Calculated properties

Task: estimate the r²SCAN+rVV10 result for monoclinic Rb3La2CeS6 (C2/m).
Answer: site-projected magnetic moment of Ce 0.99 μ_B

Task: estimate the r²SCAN+rVV10 result for triclinic C8H10CuN8O6 (P-1).
Answer: site-projected magnetic moment of Cu 0.64 μ_B